First-principles data

SiI4/NbSi2(10-12) (Si-terminated) by r2SCAN+rVV10//rev-vdW-DF2 (remark: the same calculation in rev-vdW-DF2 missed its lab check on binding energies; some starts fell apart, so it may be short-lived) → adsorption free energy in the harmonic approximation at 200 °C and 10 Pa 0.46 eV, adsorption free energy in the harmonic approximation at 300 °C and 10 Pa 0.71 eV, adsorption free energy in the harmonic approximation at 400 °C and 10 Pa 0.97 eV
an extra Li atom in amorphous Na2Si2O5, charge +1, Fermi level at mid-gap, mean over cells' lowest sites by r2SCAN+rVV10 on r2SCAN geometries (remark: not checked against measurements; a learned potential made the glass) → solution energy relative to bulk Li -2.31 eV, formation energy with μ_Li set to the energy of an isolated Li atom -3.93 eV
HF on F-functionalized α-cristobalite SiO2(101) (4.9 F per nm²), molecular adsorption, coverage 0.61 nm⁻² by r2SCAN+rVV10 (remark: not checked against measurements) → electronic adsorption energy ΔE_ads, exothermic negative -0.27 eV
B interstitial in a-Ta4N5, relaxation started from the biggest holes in the network, averaged over sites by PBEsol on r2SCAN geometries (remark: the same calculation in r2SCAN missed its lab check; a learned potential made the glass; the glass settled further at some sites; single hops understate the barrier to diffusion) → min E_m (single hop) 1.27 eV, saddle-point energy of the lowest-barrier hop relative to bulk B 1.32 eV
Hf0.5Zr0.5O2:Ca (6.25 cat%) in the monoclinic P21/c phase with compensating V_O on 3.12% of sites, coherent with the (001) plane of the polar phase at -2% biaxial strain, in its own most stable orientation, one SQS supercell (Hf15Zr15Ca2O62) by DFT-r2SCAN (remark: not checked against measurements) → calculated energy gap (counting any defect levels) 4.31 eV
reaction Al(CH2CHCH2)(N(CH3)2)* → Al(N(CH3)2)* + CH2CHCH2* on Al/Ir-terminated IrAl(110) by harmonic transition-state theory on RPBE//rev-vdW-DF2 → log10(k_f/s⁻¹) at 200 °C 11.3, log10(k_f/s⁻¹) at 300 °C 11.8, log10(k_f/s⁻¹) at 400 °C 12.2, log10 of the reverse rate coefficient in s⁻¹ per surface site at 300 °C, for unit coverages of the reacting species 4.2
bare bixbyite In2O3(111), ligand transfer O* + SF4 → O-SF3* + F*, which hands F to a top In atom (originally bonded to 5 O), 1.78 nm² cell by ωB97M-V//r2SCAN+rVV10 (remark: not checked against measurements; other bonds change too; the ligand ends on another atom) → reaction energy from the separated reactants to the product -2.72 eV
metallic rhodium (Rh), Rh-vacancy-assisted migration of Rh-site Cr, path: the lowest for long-range travel by DFT-r2SCAN → diffusion energy barrier 1.72 eV
β-Si3N4(0001) with 6.0 F and 6.0 NH per nm², C atom (in C4H12HfO4; bonded to 3 H and O; C-O 1.39 Å; one of 3 alike) of reacted Hf(OMe)4 (turned into C4H12FHfO4 (with F from the slab, on Si)), coverage 0.67 × 10¹⁴ cm⁻² by r2SCAN on r2SCAN+rVV10 geometries (remark: other products may be lower) → C Bader charge (ground state) 0.60 e, Bader charge of C with the core hole (hole charge included) -0.50 e, core-hole-induced increase in the adsorbate's Bader electron count (overestimates CT) 0.09, spread of the C 1s initial-state shifts across like atoms (highest minus lowest) 0.27 eV
the 180° domain wall on (010) in polar orthorhombic (Pca21) Hf0.5Zr0.5O2, with the tetragonal pattern reversed and the polar layers in register, which is locally Pbca, cations ordered in planes that alternate along c, at +1% biaxial strain across the polar axis by r2SCAN+rVV10 (remark: not checked against measurements) → areal energy density of the domain wall -9 mJ/m², domain-wall migration barrier for a one-step shift of the whole wall, with O staying in its cation tetrahedron 600.1 mJ/m², 0 K critical field E_c for uniform domain wall translation without oxygen leaving its cation tetrahedron 39 MV/cm, polarization discontinuity across the wall, O retained in its cation tetrahedron 100.6 μC/cm2, dilation across the domain wall -3 pm
bare Ru(0001) slab, C atom (bonded to H, 2 C and Hf; one of 5 alike) of intact adsorbed HfCp(NMe2)3, coverage 0.99 × 10¹⁴ cm⁻² by PBEsol ΔSCF on r2SCAN+rVV10 geometries (remark: not checked against measurements; the hole is probably overscreened in this small cell; a charge-transfer final state, so the main line may lie higher) → core-level C 1s binding-energy shift (relative to C bonded to H, 2 C and Hf in gaseous HfCp(NMe2)3, after adding the adsorbate-free surface's work function) 0.37 eV
gas-phase reaction CH2CCHC(CH2)OH → CH2CCHC(CH2)O + H by a collision-limit estimate on ωB97M(2)//PBE0-D3(BJ) with Lindemann falloff (remark: not checked against measurements) → log10 of the upper limit to the rate constant in s⁻¹ at 300 °C in 100 Pa of N2 -15.2
the aqueous cleavage of the Si-C bond of Si(OH)2F-CH3 (a cluster model of a low-k organosilicate) by HF2⁻, 3 further explicit waters, etchant at 1 mol/L, direct path with no adduct by LC-ωPBE-D3(BJ)/SMD//B3LYP-D4 (remark: this method missed its lab check) → free energy of the pre-reaction complex with respect to the isolated reactants at 25 °C 14.4 kJ/mol, Gibbs energy of the transition state relative to the separated reactants (Si-F forms, Si-C breaks and H transfer, 25 °C) 150.1 kJ/mol, free energy of the product complex with respect to the isolated reactants at 25 °C -86.4 kJ/mol
first intermediate in the aqueous cleavage of the Si-N bond of Si(OH)3-NH2 (a cluster model of silicon nitride) by water, 4 further explicit waters, in pure water, associative path; at this point: adduct by B3LYP-D4/C-PCM → internuclear distance of the scissile Si–N bond to the leaving group 1.940 angstrom
low-density a-InGaZnO4 (ρ = 5.53 g/cm³), O atom (bonded to 3 In and 1 Zn at 1.94 to 2.27 Å), pristine, quenched model 8 by DFT-r2SCAN (remark: such values missed their lab check; a learned potential made the glass) → ¹⁷O C_Q 3.12 MHz, asymmetry parameter η of the electric field gradient tensor 0.43
copper (Cu) (space group Fm-3m), close-packed A-step edge (square microfacet) on the (111) face, unreconstructed, monatomic step, from vicinal (223), terrace width 10.2 Å by LDA on rescaled PBEsol geometries (remark: the same calculation in r2SCAN+rVV10 missed its lab check) → energy to form one repeat length of step edge 336 meV, E_step per unit length 134.7 meV/Å
V_O–F complex near the a-SiO2/a-InGaZnO4 interface, model 2, in the amorphous SiO2, 5.7 Å away from interface 2 by TASK (remark: one site in one model; one charge is only metastable; the same calculation in HSE06 missed its lab check) → Fermi level above the amorphous InGaZnO4 VBM at which charge states +1 and 0 have equal formation energy 3.45 eV, Fermi level above the amorphous InGaZnO4 VBM at which charge states +1 and -1 have equal formation energy 3.24 eV, Fermi level above the amorphous InGaZnO4 VBM at which charge states 0 and -1 have equal formation energy 3.03 eV
surface reaction Al(CH2CHCH2)Cl2_ads → Al(CH2CHCH2)Cl_ads + Cl_ads on RhAl(110), Al/Rh termination by RPBE//rev-vdW-DF2 → reaction barrier measured from the adsorbed reactant 0.13 eV, apparent activation barrier, referenced to the gas-phase reactant -0.96 eV
wurtzite GaN (space group P63mc), Mn on Ga's site, charge -1, spin 5/2, about C3v symmetry by r2SCAN on HSE06 geometries → total spin population on the Ga atoms 0.13 electrons, total spin population on the Mn atoms 4.48 electrons, total spin population on the N atoms 0.39 electrons
bare TiN(100) surface, reaction TiCl4 → TiCl3* + Cl*, 1.16 nm² surface unit cell by r2SCAN+rVV10 (remark: a structure isn't fully relaxed) → d_TS(Ti–Cl) of the bond cleaved in the reaction 3.87 angstrom, lower bound on ν_imag of the transition state 74 cm-1, zero-point energy difference between the transition state and the separated reactants 0.02 eV
bare W(110), reaction Hf(NMe2)4 → C8H23HfN4* + H* (by C-H scission; Hf(NMe2)4 = tetrakis(dimethylamido)hafnium) at a full inhibitor layer of trimethylamine (bound by NMe3 → C3H8N* + ½ H2; 3.4 per nm²), less one molecule per cell,, 1.48 nm² cell by r2SCAN+rVV10 → net Bader charge of the reacting W atom at the TS 0.16 e, net Bader charge of the reacting C atom at the TS 0.07 e, net Bader charge of the reacting H atom at the TS -0.11 e
bare RuAl(110) surface, surface Ru atom (bonded to 6 Al and 4 Ru, and to Si of the adsorbate; 0.1 Å above the adsorbate-free surface's top heavy atom) beside reacted SiH2 (split into SiH (on Ru) and H (on Ru)), coverage 1.00 × 10¹⁴ cm⁻² by RPBE ΔSCF on r2SCAN+rVV10 geometries (remark: its lab check passed, but had no case like this; other products may be lower) → XPS chemical shift of Ru 3d5/2 from the substrate component 0.20 eV
substitutional Fe on the W site next to S vacancy in freestanding 2H-WS2 monolayer by rev-vdW-DF2 (remark: not checked against measurements) → E_b (neutral defects, positive means attraction) 1.57 eV
polar orthorhombic (Pca21) Hf0.5Zr0.5O2 with Ga on 6.25% of the cation sites and compensating vacancies on 1.56% of the O sites, clamped to the polar phase's (001) plane at +2% biaxial strain, in its own lowest orientation, one quasi-random Hf15Zr15Ga2O63 cell by DFT-PBEsol (remark: not checked against measurements) → relative energy (polar Pca2_1 film = 0) -11.8 meV per formula unit